Calculated properties

Sc2Mn3ZnCd3 [Cm]
functional: r²SCAN
remark: doubtful
formation energy referenced to the Fmmm phases of Sc₂Mn₃Zn₄ and Sc₂Mn₃Cd₄: 181.5 meV atom⁻¹